We ran LAK on InSn2N (P6_3/mmc) (remark: doubtful: the k-mesh, or the interpolation on it, may be too coarse) and found that its density of electronic states g(E) within roughly 0.2 eV on either side of the Fermi level is 0.332 states/eV per atom. We ran GGA-PBEsol on Mg2CdFeO4 (P4/mmm) and found that its density of electronic states g(E) within roughly 0.2 eV on either side of the Fermi level is 0.393 states/eV per atom, its electron spin polarization in an energy window around EF is -71.23 % and its largest local spin magnetic moment μ_spin is 2.869 Bohr magnetons. We ran r²SCAN on ZrVN2 (Pmm2) (on the lattice of NbVN2) and found that its density of electronic states g(E) within roughly 0.2 eV on either side of the Fermi level is 0.629 states/eV per atom and its avg. Fermi velocity vF is 2.589 10⁵ m/s. We ran GGA-PBEsol on MoPAs (Cm) (+0.8% uniaxial strain along [100]) and found that its density of electronic states g(E) within roughly 0.2 eV on either side of the Fermi level is 0.288 states/eV per atom, its elastic strain energy is 1.027 meV/atom and its uniaxial stress (tension positive) is 2.645 GPa.